DFT results

low-density amorphous structure of InGaZnO<sub>4</sub> at 5.53 grams per cubic centimetre, In atom (with a share of the trapped electrons; neighbours O at 2.15, 2.22, 2.32 and 2.33 Å; nearest metal In at 2.92 Å; 2.92 Å from the defect) at interstitial H (charge -1; as a hydroxyl; nearest metals In at 2.5 Å, In at 2.7 Å, Zn at 2.7 Å, In at 2.7 Å and In at 2.9 Å) / r2SCAN ΔSCF (remark: not checked against measurements; a learned potential made the glass; metals trap two of the electrons, and in HSE06 such forms are almost never as stable as charge +1; includes a lasting rearrangement of the glass; without the cell's charged background, about 0.2 eV higher per unit of positive charge) / ΔBE(In 3d) relative to the In mean in the defect-free film: -0.20 eV
amorphous In-Ga oxide (In:Ga = 1:1), In atom (neighbours O at 2.10, 2.12, 2.18, 2.19, 2.24 and 2.28 Å; nearest metal Ga at 3.21 Å), defect-free, quenched sample 1 / r2SCAN ΔSCF (remark: not checked against measurements; a learned potential made the glass) / ΔBE(In 3d) relative to the In mean in the defect-free film: -0.26 eV
amorphous 5:1:6 indium-gallium-zinc oxide, In atom (neighbours O at 2.03, 2.07, 2.09 and 2.10 Å; nearest metal Zn at 3.23 Å; 2.64 Å from the defect) at interstitial H (charge +1; as a hydroxyl; nearest metals Zn at 2.5 Å, Zn at 2.6 Å, In at 2.6 Å, In at 2.6 Å and In at 2.8 Å) / r2SCAN ΔSCF (remark: not checked against measurements; a learned potential made the glass; without the cell's charged background, about 0.2 eV higher per unit of positive charge) / ΔBE(In 3d) relative to the In mean in the defect-free film: 0.80 eV
amorphous 4:2:3 indium-gallium-zinc oxide, In atom (neighbours O at 2.10, 2.18, 2.20, 2.24 and 2.27 Å; H at 1.87 Å; nearest metal In at 2.98 Å; 1.87 Å from the defect) at an O vacancy holding two H (charge 0; as two H on metals; the missing O was bonded to 3 In; nearest metals In at 1.9 Å, In at 2.2 Å, In at 2.3 Å, Zn at 2.9 Å and Zn at 3.2 Å) / LAK ΔSCF on r2SCAN geometries (remark: not checked against measurements; a learned potential made the glass) / ΔBE(In 3d) relative to the In mean in the defect-free film: -0.29 eV
amorphous In-Ga oxide (In:Ga = 1:2), In atom (with a share of the trapped electrons; neighbours O at 2.12, 2.15, 2.18 and 2.62 Å; nearest metal In at 2.72 Å; 2.85 Å from the defect) at interstitial H (charge -1; as a hydroxyl; nearest metals Ga at 2.4 Å, In at 2.5 Å, In at 2.8 Å, Ga at 2.9 Å and Ga at 3.0 Å) / r2SCAN ΔSCF (remark: not checked against measurements; a learned potential made the glass; it may ionize in a larger cell; metals trap two of the electrons, and in HSE06 such forms are almost never as stable as charge +1; without the cell's charged background, about 0.2 eV higher per unit of positive charge) / ΔBE(In 3d) relative to the In mean in the defect-free film: -0.81 eV
amorphous 3:1:2 indium-gallium-zinc oxide, In atom (neighbours O at 2.05, 2.15, 2.16 and 2.30 Å; H at 1.85 Å; nearest metal In at 3.22 Å; 1.85 Å from the defect) at an O vacancy holding two H (charge 0; as two H on metals; the missing O was bonded to 2 In, 1 Ga and 1 Zn; nearest metals In at 2.1 Å, In at 2.1 Å, Ga at 2.3 Å, Zn at 2.8 Å and Ga at 3.3 Å) / LAK ΔSCF on r2SCAN geometries (remark: not checked against measurements; a learned potential made the glass; includes a lasting rearrangement of the glass) / ΔBE(In 3d) relative to the In mean in the defect-free film: 0.10 eV
amorphous HfO2 on amorphous InGaZnO4, In atom (bonded to 5 O at 2.08 to 2.18 Å; 2.6 Å from the defect's centre; 4.5 Å into the amorphous InGaZnO4 from the interface) at an O vacancy (charge 0; 5.2 Å into the amorphous InGaZnO4 from the interface) in a stack / r2SCAN ΔSCF on HSE06 geometries (remark: atoms' shifts narrowly missed their lab check; one small model of the interface) / indium 3d binding energy minus its average over the interior of the amorphous InGaZnO<sub>4</sub> lacking the defect: 0.01 eV
amorphous 5:1:3 indium-gallium-zinc oxide, In atom (neighbours O at 2.11, 2.17, 2.17, 2.20 and 2.32 Å; H at 1.88 Å; nearest metal Ga at 3.11 Å; 1.88 Å from the defect) at interstitial H (charge -1; as H on metal; nearest metals In at 1.9 Å, In at 2.1 Å, Ga at 2.2 Å, Zn at 3.0 Å and Zn at 3.1 Å) / HSE06 ΔSCF on r2SCAN geometries (remark: not checked against measurements; a learned potential made the glass; usually not the lowest form at this charge; without the cell's charged background, about 0.2 eV higher per unit of positive charge) / ΔBE(In 3d) relative to the In mean in the defect-free film: -0.19 eV
amorphous In-Ga-Zn oxide (In:Ga:Zn = 4:1:1), In atom (with a share of the trapped electrons; neighbours O at 2.13, 2.16, 2.18 and 2.23 Å; nearest metal Zn at 3.03 Å; 1.96 Å from the defect) at an O vacancy (charge 0; the missing O was bonded to 3 In and 1 Zn; nearest metals Zn at 1.9 Å, In at 2.0 Å, In at 2.1 Å, In at 2.3 Å and In at 3.7 Å) / LAK ΔSCF on r2SCAN geometries (remark: not checked against measurements; a learned potential made the glass; it may ionize in a larger cell) / ΔBE(In 3d) relative to the In mean in the defect-free film: -0.51 eV
amorphous 1:3:2 indium-gallium-zinc oxide, In atom (neighbours O at 2.08, 2.10, 2.11, 2.16, 2.25 and 2.28 Å; nearest metal In at 3.08 Å), undefected host, quenched structure no. 3 / r2SCAN ΔSCF (remark: not checked against measurements; a learned potential made the glass) / ΔBE(In 3d) relative to the In mean in the defect-free film: -0.51 eV
amorphous In-Zn oxide (In:Zn = 1:2), In atom (neighbours O at 2.00, 2.03, 2.08 and 2.19 Å; nearest metal Zn at 2.82 Å; 2.39 Å from the defect) at an O vacancy (charge +2; the missing O was bonded to 4 In; nearest metals In at 2.4 Å, In at 2.4 Å, In at 2.5 Å, In at 2.7 Å and Zn at 3.0 Å) / r2SCAN ΔSCF (remark: not checked against measurements; a learned potential made the glass; the structure isn't a minimum in HSE06; without the cell's charged background, about 0.2 eV higher per unit of positive charge) / ΔBE(In 3d) relative to the In mean in the defect-free film: 0.55 eV
Al<sub>2</sub>O<sub>3</sub> on InGaZnO<sub>4</sub> (both amorphous), In atom (bonded to 6 O at 2.06 to 2.33 Å; 3.5 Å from the defect's centre; 4.3 Å into the amorphous InGaZnO4 from the interface) at a Ga vacancy with added 2 H (charge +1; 2.0 Å into the amorphous InGaZnO4 from the interface) in a stack / PBEsol ΔSCF on HSE06 geometries (remark: atoms' shifts narrowly missed their lab check; one small model of the interface; includes a wider rearrangement of the stack; a lower structure may be missing) / indium 3d binding energy minus its average over the interior of the amorphous InGaZnO<sub>4</sub> lacking the defect: -0.06 eV / In 3d ΔBE (initial-state part, ref. mean BE inside a-InGaZnO<sub>4</sub> without the defect): -0.09 eV / final-state term in ΔE<sub>B</sub>(In 3d), taking the interior mean of the defect-free amorphous InGaZnO<sub>4</sub> as zero: 0.03 eV